mBEEF run on LiYS₂ (I4₁/amd), (001)-plane biaxial strain: -1.6% finished: E_strain = 5.554 meV/atom, mean in-plane normal stress in the tension-positive convention = -2.713 GPa